Simulation summary

r2SCAN on HSE06 geometries predicts that Pd on Hf's site in monoclinic HfO2 (space group P21/c) (charge +1, spin 1/2, about C1 symmetry, nucleus: O with 1 Pd at 1.97 Å and 3 Hf at 2.16 to 2.30 Å, 3.97 Å from the atom with the most spin) has a ¹⁷O nuclear quadrupole coupling e²Qq/h of -6.83 MHz and a Voronoi spin population of the atom of 0.001 electrons.

r2SCAN on HSE06 geometries gives the Ga–Cu complex (Ga(Al)–Cu(i)) in alpha-Al2O3 (space group R-3c, rhombohedral) (charge +3, spin 1, about C1 symmetry, nucleus: O with 1 Cu at 1.92 Å and 4 Al at 1.92 to 2.12 Å, 1.92 Å from the atom with the most spin) a ¹⁷O nuclear quadrupole coupling e²Qq/h of -3.43 MHz and a Voronoi spin population of the atom of 0.160 electrons.

r2SCAN on HSE06 geometries predicts that Au on the Hf site (Au(Hf)) in ordered Hf0.5Zr0.5O2 (space group Pc, monoclinic) (polar orthorhombic phase, Hf and Zr in alternate (001) planes, charge 0, spin 1/2, about C1 symmetry, nucleus: O with 2 Zr at 2.07 to 2.16 Å and 1 Hf at 2.12 Å, 4.45 Å from the atom with the most spin) has a ¹⁷O nuclear quadrupole coupling e²Qq/h of -1.66 MHz and a Voronoi spin population of the atom of 0.057 electrons.

r2SCAN on HSE06 geometries gives Co on the Zr site (Co(Zr)) in monoclinic ZrO2 (charge 0, spin 5/2, about C1 symmetry, nucleus: O with 2 Zr at 2.02 to 2.03 Å and 1 Co at 2.06 Å, 2.06 Å from the atom with the most spin) a ¹⁷O nuclear quadrupole coupling e²Qq/h of -1.70 MHz and a Voronoi spin population of the atom of 0.129 electrons.